{"formula": "Bi2Sb2Se3STe2", "sg": "Pm", "xc": "PBE+D3(BJ)", "density [g/cm³]": 6.910, "mean distance to the nearest neighbour [Å]": 2.851, "lattice constant a [Å]": 7.195, "lattice constant b [Å]": 4.139, "lattice constant c [Å]": 9.870, "β of the conventional cell [°]": 104.2}
{"formula": "HfSi2N4", "sg": "Pm, No. 6", "xc": "DFT (LDA)", "density [g/cm³]": 5.761, "mean distance to the nearest neighbour [Å]": 1.766, "lattice constant a [Å]": 7.732, "lattice constant b [Å]": 3.039, "lattice constant c [Å]": 7.832, "β of the conventional cell [°]": 114.4}